Q: What does B2GP-PLYP-D3(BJ)//ωB97X-D3(BJ) give for the gas-phase bond fission of TaCl3Br2 yielding TaCl2Br2 + Cl (remark: not checked against measurements)?
A: The bond strength (BDE, 0 K) is 3.70 eV.

Q: What does B2GP-PLYP-D3(BJ)//ωB97X-D3(BJ) give for the gas-phase dissociation MgBr(NH2) → MgBr + NH2 (remark: not checked against measurements)?
A: The bond strength (BDE, 0 K) is 3.46 eV.